{"formula": "β-SnTe", "case": "-2.25% uniaxial strain along [001]", "xc": "LDA", "lowest optical phonon at the zone centre (negative if imaginary) [cm⁻¹]": 31.21}